NbScCa2O6 [C2/m] / r²SCAN / ⟨q_Bader⟩(Ca): 1.61 e / ⟨q_Bader⟩(Sc): 2.10 e / ⟨q_Bader⟩(Nb): 2.87 e / ⟨q_Bader⟩(O): -1.37 e
Ca2CuZn [R3m] / r2SCAN+rVV10 / bulk resistivity times mean free path along the axis where the product is largest: 15.9 ×10⁻¹⁶ Ω m²
AgZnF3 [P4/mbm] / r²SCAN / Vzz at the Ag nucleus: 7.15 ×10²¹ V/m² / (Vxx − Vyy)/Vzz at the Ag site: 0.40 / Vzz at the Zn nucleus: -0.039 ×10²¹ V/m² / (Vxx − Vyy)/Vzz at the Zn site: 0.00 / magnitude of the Zn quadrupole coupling constant: 0.115 MHz / highest zero-field quadrupole resonance frequency of the Zn nuclei: 0.034 MHz
PtBa2 [P42/mnm] / r²SCAN / reflection dip wavelength λ_dip: 440 nm / dip reflectance: 17 %
InRu2Y2 [P4/mbm] / r²SCAN / Vzz at the Y nucleus: 6.75 ×10²¹ V/m² / (Vxx − Vyy)/Vzz at the Y site: 0.91 / Vzz at the Ru nucleus: -6.78 ×10²¹ V/m² / (Vxx − Vyy)/Vzz at the Ru site: 0.71 / magnitude of the Ru quadrupole coupling constant: 75.4 MHz / highest zero-field quadrupole resonance frequency of the Ru nuclei: 20.9 MHz
WCu3Te4 [P-43m] / r2SCAN+rVV10 / unscreened plasma frequency: 1.74 eV / rms electron group velocity at EF: 2.36 ×10⁵ m/s / bulk resistivity × electron mean free path: 40.7 ×10⁻¹⁶ Ω m² / transport spin polarization: 82 %
Zn2TbGdAs2O2 [P4mm] / r²SCAN (remark: 4f levels left out) / E_hull: 0.0 meV/atom / mass density: 7.50 g/cm^3 / net magnetic moment excluding Tb 4f moments: 0.00 μB per formula unit
Zn3Ba3Ge2 [Cmcm] / r²SCAN / NN Zn–Ge separation: 2.55 Å / NN Ba–Zn separation: 3.34 Å / NN Ba–Ge separation: 3.41 Å
CoLa2Ge3 [Fmmm] / r²SCAN / mean atomic volume: 22.5 A^3/atom
Pd5ZrSi [P4/mmm] / r²SCAN (remark: metallic, and in good metals electrons carry most of the heat) / K/G: 2.77 / longitudinal wave velocity: 5.25 km/s / transverse elastic wave velocity vt: 2.59 km/s / average sound speed v_avg: 2.91 km/s / Debye temperature: 346 K / lower limit of lattice thermal conductivity: 0.93 W/(m·K)
Fe5As4 [I4/m] / r2SCAN + SOC / magnetocrystalline anisotropy constant: 0.46 MJ/m³ / MCA energy: 0.076 meV per magnetic atom / magnetocrystalline anisotropy field μ₀H_A: 1.2 T / κ (magnetic hardness): 0.76 / theoretical maximum energy product: 200 kJ/m³ / total spin magnetisation (μ₀M_spin): 1.00 T
ScY6La2 [P-6m2] / r²SCAN / lanthanum site moment: 0.20 μB / scandium site moment: -0.42 μB